crystal & space group & system & experimental value & functional & remark & result \\
\hline
akimotoite (magnesium metasilicate) & R-3 & (10-11) surface, 15.6 Å thick film & - & GGA-PBE & - & ionization potential 5.48 eV \\
manganese metastannate & R32 & - & - & rigid-ion Morse (force field) & not the ground state & C44 76.08 GPa; highest zone-center phonon frequency of the computed cell 742.7 cm-1 \\
TaMoC2 & P-6m2 & (11-20) surface, 4.4 Å film & - & DFT-LDA & - & avg. NN distance r_NN 2.070 angstrom; geometric slab thickness excluding atomic radii 2.775 angstrom; minimum nearest-neighbour distance 2.019 angstrom \\
Ga2NP & P3m1 & (11-20) surface, 3.5 Å thick film & - & SevenNet-l3i5 (machine-learned potential) & - & E_surf 0.18 J/m^2 \\
Ga3PAs2 & Pmn2_1 & (100) surface, 7.9 Å thick film & - & HSE06@PBE & - & theoretical minimum direct energy gap 1.949 eV \\
Pt3Se4Te2 & P3m1 & sheet, 2 layers & - & PBE+rVV10L & doubtful & mean density of states in a window of roughly ±0.2 eV centred on E_F 0.280 states/eV per atom \\
Ga5P2As2Sb & I-4m2 & (100) surface, 8.0 Å thick film & - & GGA-PBE & - & ionization potential 4.62 eV \\
InGa2N3 & Cm & (010) surface, 5.0 Å thick film & - & PBE+D3(BJ) & - & ionization potential 4.96 eV \\
WNiSi & Amm2 & Au-for-Ni substitution (next to 6 Si), 25% Au-doped & - & GGA-PBEsol & - & a 7.662 angstrom; length of lattice vector b 4.872 angstrom; c-axis lattice parameter 8.315 angstrom; mean dopant–neighbour distance over the 6 closest atoms 2.445 angstrom; per-atom volume change ΔV/V_0 6.170 % \\
Pb5S4Se & Immm & - & - & GGA-PBE & - & bulk modulus B_0 52 GPa \\
full-Heusler NbFe2Al & Fm-3m & - & - & GGA-PBE & - & a 5.919 angstrom \\
hexagonal zinc monosulfide & - & (10-10) surface, 9.8 Å thick film & bulk ZnS (2H, P63mc): band gap = 3.91 eV (2 K, gap at Gamma) & PBE0@PBE & - & theoretical E_gap 4.26 eV \\